Calculated properties

vacuum-separated HfO2 (111) slab containing 6 cation planes and constructed from the non-centrosymmetric orthorhombic structure (space group Pca2_1), polarization along c, 1×2 surface cell, positive and negative polar surfaces bearing 2 OH⁻ and 2 H⁺ respectively, La-doped (2 on Hf sites, with 1 O vacancy, per 90 Å² cell), dopants in the surface cation layer on the negative side by r²SCAN on r²SCAN+rVV10 geometries (remark: not checked against measurements; includes a lasting rearrangement of the host) -> solution energy (taking up hexagonal La2O3 and giving off monoclinic HfO2) -1.048 eV per La
a free-standing (111) film of 6 cation layers cut from polar orthorhombic (Pca21) Hf0.5Zr0.5O2, polar axis c, Hf and Zr in alternate planes, with 1 × (OH⁻ added on the positive face and H⁺ added on the negative face), doped with 1 La for Hf and 1 interstitial H per 45 Å² cell, dopants in the outermost cation layer at the polarization's negative face by PBEsol on r²SCAN+rVV10 geometries (remark: not checked against measurements) -> solution energy (taking up hexagonal La2O3 and H2O and giving off monoclinic HfO2) -1.747 eV per La